Simulation summary

[optB88-vdW//rev-vdW-DF2] the reaction H2O* → OH* + H* on Rh(111) precovered with 1.9 (MeCp) per nm², 1.57 nm² cell (remark: the same calculation in rev-vdW-DF2 missed its lab check on clean surfaces' barriers; it binds differently on the clean surface; the clean surface's cell may differ in width): energy of the transition state less that on the clean surface, both relative to the gas = -0.10 eV